According to SOGGA, a (001) thin film of SnAg4Se5 (about 8 Å thick) has a vacuum work function of 4.77 eV.

According to vdW-DF2, a sheet of Nb3WSe8 in Cm (1 layer) has a vacuum work function of 5.80 eV.

According to TM, a (110) thin film of InCuAgHf (about 14 Å thick) has a vacuum work function of 4.38 eV.

At the r2SCAN+SOC level, the ZnAgAu2 (110) surface in P4/mmm, tetragonal (10.4 Å film) shows a vacuum work function of 4.58 eV.